Mn4Co6SiGe [Amm2]
functional: r2SCAN
mass per unit volume: 8.181 g/cc
mean nearest-neighbour (NN) spacing: 2.418 Å
a: 5.650 Å
lattice constant b: 4.004 Å
c: 12.10 Å
mean interatomic distance between silicon and its 8 nearest neighbouring atoms: 2.418 Å